## diamond cubic Si (Fd-3m, cubic), (V_Si–Te_Si) defect complex, at the lowest point of the migration energy curve
DFT (r2SCAN) results
remark: this method missed its lab check
relaxation volume (charge 0): -2.9 Å³

## Ge (Fd-3m, cubic), Ga_Ge at the (111) intrinsic stacking fault, 0 charge state, its own carrier present, heavy-doping regime
r²SCAN (VASP) results
relaxation volume (far from the fault): -0.1 Å³

## zinc blende Si0.5Ge0.5 (F-43m, cubic), Fe_i, atomically ordered alloy, global-minimum geometry for each charge state q
DD-r²SCAN results
remark: not checked against measurements
relaxation volume (charge +1, Fermi level at the valence band top): 6.6 Å³
relaxation volume (charge +1, Fermi level at the conduction band bottom): 4.0 Å³
slope of the formation energy with tensile biaxial strain in the (001) plane (charge +1, Fermi level at the valence band top): -46 meV/%
slope of the formation energy with tensile strain under uniaxial stress along [110] (charge +1, Fermi level at the valence band top, minimum over orientations): -26 meV/%
slope of the formation energy with tensile strain under uniaxial stress along [110] (charge +1, Fermi level at the valence band top, maximum over orientations): -19 meV/%

## HfO2 (Pca21), vacancy of O next to a vacancy of O, in its lowest form at each charge
DFT (r2SCAN) results
remark: the pair may not be bound; a doubtful electronic state; not checked against measurements
relaxation volume (charge +2, Fermi level at the valence band top): -0.8 Å³
relaxation volume (charge +2, Fermi level at the conduction band bottom): 2.8 Å³
slope of the formation energy with tensile biaxial strain in the (001) plane (charge +2, Fermi level at the valence band top): -13 meV/%
slope of the formation energy with tensile strain under uniaxial stress along [100] (charge +2, Fermi level at the valence band top): -12 meV/%